When CrY6Te2 [P-62m] is calculated with r2SCAN+rVV10, the resistivity times mean free path along worst axis is 91.8 ×10⁻¹⁶ Ω m².
We ran r2SCAN on Au2PtCa4 [R-3m] and found that its resistivity times mean free path along worst axis is 23.0 ×10⁻¹⁶ Ω m².
We ran r2SCAN on NiTaP [P2_1/m] and found that its resistivity times mean free path along worst axis is 27.1 ×10⁻¹⁶ Ω m².
We ran r2SCAN on GaCd2Mg6 [P-62m] and found that its resistivity times mean free path along worst axis is 15.7 ×10⁻¹⁶ Ω m².
We ran r2SCAN on TaRhGa2 [P4/mmm] and found that its resistivity times mean free path along worst axis is 14.2 ×10⁻¹⁶ Ω m².
When ZnAuIrMg [Pmmm] is calculated with r2SCAN, the resistivity times mean free path along worst axis is 19.6 ×10⁻¹⁶ Ω m².
When PdMgSrGe2 [I-4m2] is calculated with r2SCAN, the resistivity times mean free path along worst axis is 20.0 ×10⁻¹⁶ Ω m².
We ran r2SCAN on LaRhCuGa2 [I-4m2] and found that its resistivity times mean free path along worst axis is 12.1 ×10⁻¹⁶ Ω m².